Computed values

PBE gives ordered Sc3Mg0.5Cd0.5C (space group Fm-3m, no. 225) (remark: doubtful: it includes the strain energy of another functional's geometry) a mixing enthalpy with respect to Pm-3m Sc3CdC and Pm-3m Sc3MgC of 5.264 meV atom⁻¹.